Calculated properties

Task: estimate the GGA-PBE result for a neutral O vacancy in Hf5N5O2 (space group C2/m) (36-atom cell).
Answer: near-Fermi-level density of states (DOS, window half-width ≈ 0.4 eV) 0.141 states/eV per atom

Q: What does PW91 give for cubic ordered Nb3Al0.5In0.5 (space group Pm-3, #200)?
A: The near-Fermi-level density of states (DOS, window half-width ≈ 0.4 eV) is 1.287 states/eV per atom.

Q: What does PBE+rVV10L give for a neutral S vacancy (next to 3 Sn) in SnReS4 (space group P-6m2) (24-atom cell)?
A: The near-Fermi-level density of states (DOS, window half-width ≈ 0.4 eV) is 0.494 states/eV per atom.

Q: What does GGA-PBEsol give for Li incorporated on the Mg sublattice (LiMg) in tetragonal Pd5MgP (space group P4/mmm, #123) (1/4 substitution)?
A: The near-Fermi-level density of states (DOS, window half-width ≈ 0.4 eV) is 0.381 states/eV per atom.

Q: What does r²SCAN give for trigonal NbTa2N3 (space group P3, #143)?
A: The near-Fermi-level density of states (DOS, window half-width ≈ 0.4 eV) is 0.101 states/eV per atom.

Q: What does GGA-PBE give for P incorporated on the C sublattice (PC) (next to 3 Si and 1 Ta) in trigonal WTaSi2C4 (space group P3m1, #156) (1/16 substitution)?
A: The near-Fermi-level density of states (DOS, window half-width ≈ 0.4 eV) is 0.323 states/eV per atom.

Q: What does r²SCAN give for P incorporated on the C sublattice (PC) in orthorhombic Ge2SiC (space group Pmm2, #25) (25% P substitution) (remark: doubtful: the cells may differ in a second way, such as a distortion that only some of them made, so their differences needn't come from the stated change)?
A: The near-Fermi-level density of states (DOS, window half-width ≈ 0.4 eV) is 0.181 states/eV per atom.

Task: estimate the DFT-LDA result for A15 IrTi3 (space group Pm-3n, #223).
Answer: near-Fermi-level density of states (DOS, window half-width ≈ 0.4 eV) 1.333 states/eV per atom

Q: What does GGA-PBE give for orthorhombic Fe2PbS3 (space group Cmcm, #63)?
A: The near-Fermi-level density of states (DOS, window half-width ≈ 0.4 eV) is 0.762 states/eV per atom, the spin polarization around the Fermi energy is -4.42 % and the maximum spin magnetic moment on a single atom is 0.903 Bohr magnetons.

Q: What does GGA-PBEsol give for Bi incorporated on the W sublattice (BiW) (next to 2 Mo and 6 W) in monoclinic Mo2W5Ta (space group Pm, #6) (1/20 substitution)?
A: The near-Fermi-level density of states (DOS, window half-width ≈ 0.4 eV) is 0.484 states/eV per atom.

Task: estimate the PW91 result for Si incorporated on the As sublattice (SiAs) (site 1 of 2) in orthorhombic Ga4As3Bi (space group Pmm2, #25) (8.33% Si substitution).
Answer: near-Fermi-level density of states (DOS, window half-width ≈ 0.4 eV) 0.094 states/eV per atom

Q: What does GGA-PBE give for Pb incorporated on the Ti sublattice (PbTi) in hexagonal TiS (space group P-6m2, #187) (1/18 substitution)?
A: The near-Fermi-level density of states (DOS, window half-width ≈ 0.4 eV) is 0.442 states/eV per atom.

Q: What does GGA-PBEsol give for a neutral C vacancy defect (VC) (next to 6 Hf) in rhombohedral Zr2Hf2C3N (space group R3m, #160) (periodic cell with 32 atoms)?
A: The near-Fermi-level density of states (DOS, window half-width ≈ 0.4 eV) is 0.219 states/eV per atom.

Task: estimate the DFT-LDA result for neutral Ge on the W site (GeW) in tetragonal WGeSi (space group I4mm, #107) (periodic cell with 27 atoms) (remark: doubtful: the average over energy may be far from the value at the Fermi level itself, and can even change the other way).
Answer: near-Fermi-level density of states (DOS, window half-width ≈ 0.4 eV) 0.243 states/eV per atom

Q: What does GGA-PBE give for Y substituting for Hf in HfNbC2 (space group Pmmm) (under +0.8% of biaxial strain in the (100) plane ({110} on the underlying cubic axes), 1 in 8)?
A: The near-Fermi-level density of states (DOS, window half-width ≈ 0.4 eV) is 0.284 states/eV per atom.

Task: estimate the r2SCAN+rVV10 result for a neutral Ge vacancy defect (VGe) in tetragonal WGe2 (space group I4/mmm, #139) (periodic cell with 27 atoms).
Answer: near-Fermi-level density of states (DOS, window half-width ≈ 0.4 eV) 0.351 states/eV per atom